Calculated properties

1T-zirconium diselenide was studied in r²SCAN+D4, where its total magnetic moment per atom equals 0.00 μB per atom.
monoclinic yttrium mercury cadmium oxide YHg₈Cd₇O₁₆ in #12 was studied in HSE06, where its E_form equals -0.88 eV per atom.
Nd2Zn2Te in R-3m was studied in r²SCAN, where its shear modulus equals 28 GPa and its E-modulus equals 72 GPa.
Li on Zn's site in Ag2Zn(CO3)2 in R-3 was studied in the study of a defect (r²SCAN, against HSE06's band edges, with one trapped carrier's self-interaction removed), where its E_f(defect) at E_F = (E_V + E_C)/2 for the most favorable chemical potentials equals 0.12 eV.
Within G₀W₀@r²SCAN, tetragonal In₂SbP in #122 is found to have a computed electronic energy gap E_g in the G0W0 approximation of 0.72 eV.
Within the study of doping limits (r²SCAN, against HSE06's band edges), tetragonal CdZnSi₂Sb₄ in #82 is found to have an n-type doping limit below the CBM of 0.45 eV, a lowest Fermi level attainable by p-type doping, referenced to the VBM of 0.00 eV and a lower of the n-type and p-type doping limits of 0.00 eV.
Within r²SCAN, an interstitial fluorine atom (Fᵢ) in tetragonal intermetallic NbNi₉Sn₂ in #123 is found to have an E_bind (single F interstitial) of -0.43 eV, a ΔV on adding one F atom of 13.6 Å3 and a difference in total cell magnetic moment (with minus without one interstitial F atom) of 0.00 μB.
orthorhombic thallium palladium selenide TlPdSe in #62 was studied in r²SCAN, where its V/N equals 27.3 Å3/atom.